Calculated properties

WK2O4 (C2/m) was studied in r2SCAN, of the electrons alone, at long wavelengths, where its refractive index equals 1.592 and its birefringence equals 0.008.
V2Zn2BaO8 (P-3) was studied in r2SCAN, of the electrons alone, at long wavelengths, where its refractive index equals 1.794 and its birefringence equals 0.033.
Within r2SCAN, of the electrons alone, at long wavelengths, ordered In0.5Ga0.25Al0.25P (Pc) is found to have a refractive index of 2.971 and a birefringence of 0.061.
Within r2SCAN, of the electrons alone, K2TeSe2 (Immm) is found to have a refractive index of 2.694 and a birefringence of 1.573.
LaAcGa2O6 (R32) was studied in r2SCAN, of the electrons alone, at long wavelengths, where its refractive index equals 2.141 and its birefringence equals 0.031.
Within r2SCAN, of the electrons alone, at long wavelengths, LiNaO (P6_3/mmc) is found to have a refractive index of 1.664 and a birefringence of 0.147.
PtSiS (P213) was studied in r2SCAN, of the electrons alone, where its refractive index equals 3.776 and its birefringence equals 0.000.
Within r2SCAN, of the electrons alone, B2TeO6 (P21/c) is found to have a refractive index of 1.770 and a birefringence of 0.170.
YLaK2O4 (C2/m) was studied in r2SCAN, of the electrons alone, at long wavelengths, where its refractive index equals 1.848 and its birefringence equals 0.169.
Within r2SCAN, of the electrons alone, at long wavelengths, Ruddlesden–Popper Ti3La2Na2O10 is found to have a refractive index of 2.155 and a birefringence of 0.164.
RhScPr2O6 (P2_1/c) was studied in r2SCAN, of the electrons alone, at long wavelengths, where its refractive index equals 2.335 and its birefringence equals 0.045.
Bi2O2S (Pnnm) was studied in r2SCAN, of the electrons alone, at long wavelengths, where its refractive index equals 3.064 and its birefringence equals 0.284.